MACE-MPA-0 (machine-learned potential) predicts that L11 CuNi(11-20) (slab thickness = 6.2 Å) has a specific surface energy of 2.1 J/m². PBE gives the (010) surface of SiO2 (Pna21) (10.7 Å film) a specific surface energy of 1.9 J/m². When SiO2 (amorphous) is measured, the mean surface energy is 0.26 J/m² (siloxane (Si-O-Si) surface). r2SCAN gives 3R-silver indium oxide(11-20) (slab thickness = 9.8 Å) a specific surface energy of 1.0 J/m². MACE-MPA-0 (machine-learned potential) predicts that the (010) surface of Fe3CoPdNi (Amm2) (5.6 Å film) has a specific surface energy of 2.0 J/m². MACE-MPA-0 (machine-learned potential) predicts that ordered In0.5Ga0.5P0.5As0.5(11-20) (R3m) (slab thickness = 10.3 Å) has a specific surface energy of 0.5 J/m². PBEsol gives HfNi2Sb(10-10) (P63/mmc) (slab thickness = 10.8 Å) a specific surface energy of 2.3 J/m². PBEsol+D3 gives Ga2InSb3(100) (I-4m2) (slab thickness = 8.7 Å) (remark: doubtful: it includes the strain energy of another functional's geometry) a specific surface energy of 0.7 J/m². PET-OMat-S (machine-learned potential) predicts that CoPd(100) (Pmmn) (slab thickness = 4.0 Å) has a specific surface energy of 1.8 J/m².